[transition-state theory on PBE0-D3(BJ) on r2SCAN+rVV10 geometries] organosilicate glass (SiCOH) with one methyl group to three Si (modelled as Si30C10O55H30), one HF molecule (remark: not checked against measurements; the glass is a bond-switching model; uncertain by an order of magnitude or more; a real film may be far more permeable; in some cells a lower path may be missing, or the gas only turns or shifts at the saddle): log10 permeability in mol/(m s Pa) at 200 °C (dilute-gas limit, median of 5 cells) = -12.9, log10 permeability in mol/(m s Pa) at 400 °C (dilute-gas limit, median of 5 cells) = -13.0
[transition-state theory on r2SCAN+rVV10] H-free amorphous silicon oxycarbide with 9 at.% C (Si42C10O64 model), one HF molecule, in the ring of 8 Si, 2 C and 6 O forming one cell's limiting constriction, whose centre lies 1.92 Å from the nearest atom of the undistorted network, shortest contact 1.54 Å for H···O (remark: not checked against measurements; the glass is a bond-switching model; may hold only below about 10^3 Pa; for the intact gas, which may also react with the glass; uncertain by an order of magnitude or more; a real film may be far more permeable): log10 P at 25 °C for that cell (dilute-gas permeability P in mol/(m·s·Pa)) = -38.5
[transition-state theory on r2SCAN+rVV10] hydrogenated amorphous silicon carbide (a-SiC:H, 42 at.% H, Si40C44H60 cell), one HF molecule, diffusion bottleneck in a single cell, its center 1.34 Å from the closest atom of the guest-free glass, closest contact d(H···H) = 1.24 Å (remark: not checked against measurements; the glass is a bond-switching model; uncertain by an order of magnitude or more; a real film may be far more permeable): log10 P at 200 °C for that cell (dilute-gas permeability P in mol/(m·s·Pa)) = -16.3, log10 P at 400 °C for that cell (dilute-gas permeability P in mol/(m·s·Pa)) = -15.9
[transition-state theory on r2SCAN+rVV10] amorphous SiOCN with 11% H (modelled as Si40O40N18C10H14), one NO molecule, at one cell's bottleneck, in a ring of 9 Si, 2 C, 4 N and 3 O atoms, centred 1.96 Å from the nearest atom of the undisturbed glass, closest contact N to H 2.33 Å (remark: not checked against measurements; the glass is a bond-switching model; the search can miss sites where the gas takes an electron or reacts; may hold only below about 10^5 Pa; uncertain by an order of magnitude or more; a real film may be far more permeable): log10 P at 25 °C for that cell (dilute-gas permeability P in mol/(m·s·Pa)) = -28.9
[transition-state theory on r2SCAN on r2SCAN+rVV10 geometries] fluorinated silicate glass (SiOF) containing 7 at.% F (Si36F8O68 cell), one Cl2 molecule (remark: not checked against measurements; the glass is a bond-switching model; uncertain by an order of magnitude or more; a real film may be far more permeable): log10 permeability in mol/(m s Pa) at 200 °C (dilute-gas limit, median of 5 cells) = -31.5, log10 permeability in mol/(m s Pa) at 400 °C (dilute-gas limit, median of 5 cells) = -26.9, log10 permeability in mol/(m s Pa) at 900 °C (dilute-gas limit, median of 5 cells) = -22.1
[transition-state theory on r2SCAN+rVV10] a-SiO2 after densification, one H2O molecule, single-cell bottleneck in a ring containing 6 silicon and 6 oxygen atoms, center-to-nearest-atom distance 2.13 Å in the pristine glass, closest approach 1.92 Å between H and O (remark: not checked against measurements; the glass is a bond-switching model; may hold only below about 10^5 Pa; uncertain by an order of magnitude or more; a real film may be far more permeable): log10 P at 25 °C for that cell (dilute-gas permeability P in mol/(m·s·Pa)) = -36.8
[transition-state theory on r2SCAN on r2SCAN+rVV10 geometries] a-Si:H (10% H, H12Si108 cell), one N2 molecule (remark: not checked against measurements; a learned potential made the glass; for the intact gas, which may also react with the glass; may be too low, as a cell with no path isn't counted; uncertain by an order of magnitude or more; a real film may be far more permeable; in some cells the gas is partly an ion, which semilocal DFT favours): log10 permeability in mol/(m s Pa) at 25 °C (dilute-gas limit, median of 3 cells) = -63.8, log10 permeability in mol/(m s Pa) at 200 °C (dilute-gas limit, median of 3 cells) = -46.0, log10 permeability in mol/(m s Pa) at 400 °C (dilute-gas limit, median of 3 cells) = -36.9
[transition-state theory on rev-vdW-DF2 on r2SCAN+rVV10 geometries] amorphous SiBCN containing 8 atomic percent hydrogen (modeled as Si28B24N54C8H10), one HF molecule (remark: not checked against measurements; the glass is a bond-switching model; may hold only below about 10^-2 Pa; for the intact gas, which may also react with the glass; may be too low, as a cell with no path isn't counted; uncertain by an order of magnitude or more; a real film may be far more permeable; in some cells the gas reacts beyond the saddle): log10 permeability in mol/(m s Pa) at 25 °C (dilute-gas limit, median of 3 cells) = -14.0
[transition-state theory on r2SCAN+rVV10] organosilicate glass (SiCOH) in porous form (methyl:Si = 2:3, cell formula Si27C18O45H54), one Cl2 molecule, closest guest–host pair Cl···H at 3.04 Å, in one cell's bottleneck centred 2.9 Å from the nearest atom of the glass without the guest (remark: not checked against measurements; the glass is a bond-switching model; may hold only below about 10^4 Pa; for the intact gas, which may also react with the glass; what the saddle joins is unconfirmed; one of the path's saddles is unconfirmed, so the barrier may be too low; the top is approximate, as no saddle converged; uncertain by an order of magnitude or more; a real film may be far more permeable): log10 P at 25 °C for that cell (dilute-gas permeability P in mol/(m·s·Pa)) = -10.1
[transition-state theory on r2SCAN+rVV10] Si4O5N2 with an amorphous structure, one NH3 molecule, in the ring of 6 Si, 1 N and 5 O forming one cell's limiting constriction, whose centre lies 1.67 Å from the nearest atom of the undistorted network, shortest contact 1.78 Å for H···O (remark: not checked against measurements; a learned potential made the glass; may hold only below about 10^-3 Pa; uncertain by an order of magnitude or more; a real film may be far more permeable): log10 P at 25 °C for that cell (dilute-gas permeability P in mol/(m·s·Pa)) = -33.5
[transition-state theory on r2SCAN+rVV10] hydrogenated amorphous carbon (a-C:H) with 36% H (modelled as C96H54), one Xe atom, at one cell's bottleneck, in a ring of 17 C atoms, centred 1.47 Å from the nearest atom of the undisturbed glass, closest contact Xe to H 2.27 Å (remark: not checked against measurements; the glass is a bond-switching model; uncertain by an order of magnitude or more; a real film may be far more permeable): log10 P at 25 °C for that cell (dilute-gas permeability P in mol/(m·s·Pa)) = -91.4, log10 P at 200 °C for that cell (dilute-gas permeability P in mol/(m·s·Pa)) = -63.1, log10 P at 400 °C for that cell (dilute-gas permeability P in mol/(m·s·Pa)) = -48.7
[transition-state theory on r2SCAN+rVV10] Al2O3 with an amorphous structure, one Ne atom, single-cell bottleneck in a ring containing 5 aluminum and 5 oxygen atoms, center-to-nearest-atom distance 1.81 Å in the pristine glass, closest approach 2.13 Å between Ne and O (remark: not checked against measurements; a learned potential made the glass; bonds of the glass change; uncertain by an order of magnitude or more; a real film may be far more permeable): log10 P at 25 °C for that cell (dilute-gas permeability P in mol/(m·s·Pa)) = -59.8, log10 P at 200 °C for that cell (dilute-gas permeability P in mol/(m·s·Pa)) = -42.9, log10 P at 400 °C for that cell (dilute-gas permeability P in mol/(m·s·Pa)) = -34.3
[transition-state theory on r2SCAN on r2SCAN+rVV10 geometries] amorphous Al2SiO5, one N2 molecule (remark: not checked against measurements; a learned potential made the glass; uncertain by an order of magnitude or more; a real film may be far more permeable; in some cells a lower path may be missing, or the top is approximate, as no saddle converged): log10 permeability in mol/(m s Pa) at 25 °C (dilute-gas limit, median of 5 cells) = -71.0, log10 permeability in mol/(m s Pa) at 200 °C (dilute-gas limit, median of 5 cells) = -50.6, log10 permeability in mol/(m s Pa) at 400 °C (dilute-gas limit, median of 5 cells) = -40.2, log10 permeability in mol/(m s Pa) at 900 °C (dilute-gas limit, median of 5 cells) = -29.6
[transition-state theory on rev-vdW-DF2 on r2SCAN+rVV10 geometries] phosphosilicate glass with one P to eight Si (modelled as Si32P4O74), one NO molecule (remark: not checked against measurements; the glass is a bond-switching model; the search can miss sites where the gas takes an electron or reacts; uncertain by an order of magnitude or more; a real film may be far more permeable): log10 permeability in mol/(m s Pa) at 25 °C (dilute-gas limit, median of 5 cells) = -28.7, log10 permeability in mol/(m s Pa) at 200 °C (dilute-gas limit, median of 5 cells) = -23.8, log10 permeability in mol/(m s Pa) at 400 °C (dilute-gas limit, median of 5 cells) = -21.3, log10 permeability in mol/(m s Pa) at 900 °C (dilute-gas limit, median of 5 cells) = -18.7
[transition-state theory on rev-vdW-DF2 on r2SCAN+rVV10 geometries] HfSiO4 with an amorphous structure, one H2 molecule (remark: not checked against measurements; a learned potential made the glass; uncertain by an order of magnitude or more; a real film may be far more permeable; in some cells the top is approximate, as no saddle converged): log10 permeability in mol/(m s Pa) at 25 °C (dilute-gas limit, median of 5 cells) = -25.7, log10 permeability in mol/(m s Pa) at 200 °C (dilute-gas limit, median of 5 cells) = -21.2, log10 permeability in mol/(m s Pa) at 400 °C (dilute-gas limit, median of 5 cells) = -18.8, log10 permeability in mol/(m s Pa) at 900 °C (dilute-gas limit, median of 5 cells) = -16.4
[transition-state theory on r2SCAN+rVV10] organosilicate glass (SiCOH) with 25% of the bridging O atoms replaced by CH2 (Si32C16O48H32 supercell), one Xe atom, in the ring of 8 Si, 2 C and 6 O forming one cell's limiting constriction, whose centre lies 1.61 Å from the nearest atom of the undistorted network, shortest contact 2.93 Å for Xe···O (remark: not checked against measurements; the glass is a bond-switching model; may hold only below about 10^4 Pa; uncertain by an order of magnitude or more; a real film may be far more permeable): log10 P at 25 °C for that cell (dilute-gas permeability P in mol/(m·s·Pa)) = -38.3
[transition-state theory on PBE0-D3(BJ) on r2SCAN+rVV10 geometries] boron-doped amorphous silica (4 B per 15 Si, Si30B8O72 supercell), one H2 molecule (remark: not checked against measurements; the glass is a bond-switching model; uncertain by an order of magnitude or more; a real film may be far more permeable; in some cells one of the path's saddles is unconfirmed, so the barrier may be too low): log10 permeability in mol/(m s Pa) at 25 °C (dilute-gas limit, median of 5 cells) = -20.1, log10 permeability in mol/(m s Pa) at 200 °C (dilute-gas limit, median of 5 cells) = -17.5, log10 permeability in mol/(m s Pa) at 400 °C (dilute-gas limit, median of 5 cells) = -16.1, log10 permeability in mol/(m s Pa) at 900 °C (dilute-gas limit, median of 5 cells) = -14.6
[transition-state theory on r2SCAN on r2SCAN+rVV10 geometries] TiO2 with an amorphous structure, one Ne atom (remark: not checked against measurements; a learned potential made the glass; uncertain by an order of magnitude or more; a real film may be far more permeable; in some cells the barrier is only a lower bound for its path, or the top is approximate, as no saddle converged): log10 permeability in mol/(m s Pa) at 25 °C (dilute-gas limit, median of 5 cells) = -49.7, log10 permeability in mol/(m s Pa) at 200 °C (dilute-gas limit, median of 5 cells) = -36.5, log10 permeability in mol/(m s Pa) at 400 °C (dilute-gas limit, median of 5 cells) = -29.9
[transition-state theory on r2SCAN on r2SCAN+rVV10 geometries] Si28B6P4O75 glass (a borophosphosilicate with Si, B and P in the atomic proportions 14:3:2), one CH4 molecule (remark: not checked against measurements; the glass is a bond-switching model; uncertain by an order of magnitude or more; a real film may be far more permeable; in some cells counted from a lower form of the glass, or the gas only turns or shifts at the saddle): log10 permeability in mol/(m s Pa) at 25 °C (dilute-gas limit, median of 5 cells) = -43.4, log10 permeability in mol/(m s Pa) at 200 °C (dilute-gas limit, median of 5 cells) = -32.9, log10 permeability in mol/(m s Pa) at 400 °C (dilute-gas limit, median of 5 cells) = -27.5, log10 permeability in mol/(m s Pa) at 900 °C (dilute-gas limit, median of 5 cells) = -21.9
[transition-state theory on PBE0-D3(BJ) on r2SCAN+rVV10 geometries] HfO2 with an amorphous structure, one N2 molecule (remark: not checked against measurements; a learned potential made the glass; for the intact gas, which may also react with the glass; uncertain by an order of magnitude or more; a real film may be far more permeable; in some cells the gas reacts beyond the saddle, or a lower path may be missing, or the gas is partly an ion, which semilocal DFT favours, or the gas only turns or shifts at the saddle): log10 permeability in mol/(m s Pa) at 25 °C (dilute-gas limit, median of 5 cells) = -101.4, log10 permeability in mol/(m s Pa) at 200 °C (dilute-gas limit, median of 5 cells) = -69.6, log10 permeability in mol/(m s Pa) at 400 °C (dilute-gas limit, median of 5 cells) = -53.4